Simulation summary

Compound  Space group  Method  Result
YAu₂Zn₄  Cmmm, #65  DFT (r2SCAN)  imaginary dielectric function ε_2 (interband only) at 3 eV 12; imaginary dielectric function ε_2 (interband only) at 5 eV 4.6
La₃Rh₂Zn₂Si₄  Immm, #71  DFT (r2SCAN)  mean Bader atomic volume of lanthanum 22.0 Å^3; mean Bader atomic volume of rhodium 19.3 Å^3; mean Bader atomic volume of zinc 19.0 Å^3; mean Bader atomic volume of silicon 19.2 Å^3
Tl2VBr5Cl  I4mm  r²SCAN+U+rVV10  m*_DOS (electrons) 2.5 m_0; N_C (300 K) 9.8e+19 cm^-3; energy separation to the next conduction band of the same spin 0.03 eV; effective mass of holes 1.3 m_0; valence-band density-of-states effective mass 2.3 m_0; effective density of states in the valence band at 300 K 9e+19 cm^-3
CoSn₈  P6̄2m, #189  DFT (r2SCAN)  imaginary dielectric function ε_2 (interband only) at 0.5 eV 69; imaginary dielectric function ε_2 (interband only) at 0.75 eV 73; imaginary dielectric function ε_2 (interband only) at 1 eV 82; imaginary dielectric function ε_2 (interband only) at 1.25 eV 81; imaginary dielectric function ε_2 (interband only) at 1.5 eV 64; imaginary dielectric function ε_2 (interband only) at 2 eV 37
Hf3MoFe8  R3m  DFT (r2SCAN)  average QTAIM charge of Hf 1.38 e; average QTAIM charge of Mo -0.05 e; average QTAIM charge of Fe -0.51 e
MnGa₂Br₈  C2/m, #12  r²SCAN+U+rVV10  stiffness matrix element C44 5.5 GPa; stiffness matrix element C55 7.3 GPa; stiffness matrix element C66 6.6 GPa; stiffness matrix element C15 -2.6 GPa; stiffness matrix element C25 0.3 GPa; stiffness matrix element C35 0.6 GPa
Mn₂PS₆  P3̄1m, #162  r²SCAN+rVV10  average electron effective mass 1.10 m_0
Ca₂Cu  C2/m, #12  DFT (r2SCAN)  stiffness matrix element C11 40.8 GPa; stiffness matrix element C12 18.6 GPa; stiffness matrix element C13 16.5 GPa; stiffness matrix element C22 45.1 GPa; stiffness matrix element C23 19.2 GPa; stiffness matrix element C33 32.7 GPa
YPt2Ag  I4/mmm  DFT (r2SCAN)  mean Bader atomic volume of yttrium 13.0 Å^3; mean Bader atomic volume of platinum 21.4 Å^3; mean Bader atomic volume of silver 16.8 Å^3
CaLaAg₄  Imm2, #44  DFT (r2SCAN)  maximum ρλ over the transport axes 23.4 ×10⁻¹⁶ Ω m²
CsRb₂YF₆  C2/m, #12  DFT (r2SCAN)  cell volume per atom 22.4 A^3/atom
Ca₂Pt₄Ge₃Bi  P4̄m2, #115  DFT (r2SCAN)  hyperbolic window width 0.00 eV; mean ε2 over 800–2500 nm (interband only, no Drude term) 32